First-principles data

We ran r²SCAN on ordered CsCuS0.5Se0.5 (Amm2, #38) and found that its formation energy is -0.89 eV atom⁻¹. We ran GGA-PBEsol on TaNiSi (F-43m) (+2% biaxial strain in the (001) plane, other dimensions held) and found that its bulk resistivity at room temperature is 65.0 uOhm cm.